## KRuTeO6 [P312]
SOGGA11 results
remark: not the ground state; doubtful: the moment doesn't fit the electron count, so bands are partly filled on this k-mesh
largest atomic spin magnetic moment: 1.857 Bohr magnetons

## Sc5ZrAu4 [P4/mmm], Ag substituting for Au (site 2 of 2), 1 in 16
r2SCAN+D3(BJ) results
substitutional energy: 1.10 eV

## Mg6TiO8 [Fm-3m], Ga substituting for Mg, 1 in 24
r²SCAN results
total spin magnetic moment of the cell: 1 Bohr magnetons
largest atomic spin magnetic moment: 0.311 Bohr magnetons

## Fe₆Co₄PdNi [P2/m, no. 10], Pd(Co) (q = 0) (site 1 of 2), 24-atom cell, μ_i = μ_i(pure element)
PET-OMat-S (machine-learned potential) results
defect formation energy: 0.39 eV

## ordered LiBr₀.₅I₀.₅ [I4̄2d, no. 122], (110) surface, 10.7 Å thick layer
LDA results
electron affinity (EA): 2.52 eV

## CaPdAgSi2 [I-4m2], (100) surface, 6.3 Å film
rMS-RPBEl results
WF: 3.96 eV

## YSc₂N₃ [P2₁/m, no. 11], (100) surface, 16.9 Å thick layer
GGA-PBEsol results
surface energy σ: 2.95 J/m²

## NaTl₂CrCl₆ [P3̄m1, no. 164], (101̄0) surface, 6.0 Å thick layer
r2SCAN+rVV10 results
largest atomic spin magnetic moment: 2.807 Bohr magnetons

## ordered In₀.₅Ga₀.₅N [Cc, no. 9], V(N) (q = 0) (site 2 of 4), 32-atom cell, μ_i = μ_i(pure element)
r2SCAN+D3(BJ)-ATM results
defect formation energy: 3.23 eV

## geikielite (MgTiO₃), Na(Ti), substitution level 1/8
GGA-PBEsol results
total spin magnetic moment of the cell: 3 Bohr magnetons
largest atomic spin magnetic moment: 0.517 Bohr magnetons

## ordered Cs₀.₅Rb₀.₅NbN₂ [F4̄3m, no. 216]
PET-OMAD-S (machine-learned potential) results
isotropic Poisson ratio (VRH): 0.387
longitudinal sound speed in the polycrystalline material: 5.450 km/s
polycrystalline transverse sound velocity: 2.344 km/s
Debye temperature (elastic): 282.5 K

## IrPd₃ [I4/mmm, no. 139], (100) surface, 3.9 Å thick layer
r²SCAN results
surface energy σ: 1.92 J/m²